[HISS] Hf3Ga2 [P4/mbm], +1% biaxial strain in the (001) plane: V/N = 19.2 Å³ per atom